Simulation summary

## ordered Ga0.4Al0.3In0.3P0.4Sb0.6 (Cm, No. 8)
evGW0@r²SCAN results
computed E_g: 0.80 eV

## CdZn4S2Te3 (R3m), (11-20) surface, 4.2 Å film
HISS+SOC results
computed E_g: 3.56 eV

## MgAg2Zn (Fm-3m), (110) surface, 9.0 Å film
DFT-HSE06 results
computed E_g: 0.00 eV

## barium ruthenium iridium arsenide BaRuIrAs2 (I-4m2, No. 119), (100) face, d_slab = 8.2 Å
HISS results
computed E_g: 0.00 eV

## La4HF3Cl8 (Imm2, No. 44)
DD-r²SCANH+SOC results
computed E_g: 7.02 eV

## ordered Mg0.75Zn0.25O (P4/nmm, No. 129), (100) face, d_slab = 7.5 Å
r²SCAN+rVV10 results
computed E_g: 1.46 eV

## IrCuZnGa, (100) film, about 10 Å thick, with Li for the outermost Cu
HSEsol results
computed E_g: 0.00 eV

## intermetallic TiNiAg (I4mm, No. 107), (110) face, d_slab = 13.4 Å
DFT-PBEsol results
computed E_g: 0.00 eV

## beta-SrCN2 (R-3m), (10-10) surface, 6.8 Å film
r²SCAN+SOC results
computed E_g: 2.32 eV

## silver selenide Ag5Se (P-62m, No. 189)
AM05 results
computed E_g: 0.00 eV

## strontium tin fluoride SrSnF6 (P312, No. 149)
RS-DDH results
computed E_g: 11.20 eV

## palladium nickel fluoride PdNiF2 (R-3m, No. 166), (11-20) face, d_slab = 5.7 Å
DFT-r2SCAN results
computed E_g: 0.00 eV